Task: estimate the r2SCAN result for Al3BP2As2 (space group Pmm2, orthorhombic).
Answer: lattice constant a 3.741 Å, lattice constant b 3.762 Å, lattice constant c 10.96 Å, density 3.266 g/cm³ and mean distance to the nearest neighbour 2.292 Å

Q: What does r2SCAN give for ordered AlP0.6As0.4 (space group I-4m2, tetragonal) (remark: without LO-TO splitting)?
A: The top optical phonon is 471 cm⁻¹.

Q: What does LDA give for BaZnGa2Mg (space group I-4m2)?
A: The density of states within about 0.2 eV of the Fermi level is 0.444 states/eV per atom.

Task: estimate the HSE06 result for indium gallium aluminum phosphide (InGa3Al2P6) (space group P3m1, trigonal).
Answer: computed band gap 1.8 eV